First-principles data

formula & space group & functional & result \\
\hline
Sr$_{3}$SbBO$_{3}$ & P6$_{3}$/mmc & r²SCAN & basal-plane hole effective mass 3.1 m_e; hole effective mass along [001] 5.0 m_e \\
AgBiMo2O8 & I-4 & r²SCAN & basal-plane hole effective mass 8.0 m_e; hole effective mass along [001] 25 m_e \\
C$_{12}$H$_{24}$S$_{4}$ & P2$_{1}$ & r2SCAN+rVV10 & hole effective mass along b 7.5 m_e; valence-band hole effective mass at an angle of 2° to a 7.7 m_e \\
Cl$_5$KPu & C2/c & r2SCAN+rVV10 & valence-band hole effective mass at an angle of 3° to the reciprocal axis c* 3.5 m_e; hole effective mass along b 4.4 m_e; valence-band hole effective mass at an angle of 3° to a 7.5 m_e \\
LuFePoO6 & P-31c & r2SCAN+U & basal-plane hole effective mass 8.0 m_e; hole effective mass along [001] 18 m_e \\
Ca4Ce3PuN8 & R-3m & r²SCAN & basal-plane hole effective mass 1.2 m_e; hole effective mass along [001] 4.4 m_e \\
thallium barium protactinium sulfide (Tl$_{3}$Ba$_{2}$PaS$_{6}$) & C2/m & r2SCAN+rVV10 & out-of-plane hole effective mass (⊥ ab) 0.48 m_e; hole effective mass along the a axis 0.95 m_e; hole effective mass along b 1.1 m_e \\
yttrium zirconate & P2$_{1}$ & r²SCAN & m* of holes at 3° from the normal to (100) 21 m_e; hole effective mass along b 23 m_e; hole effective mass at 3° from the c axis 44 m_e \\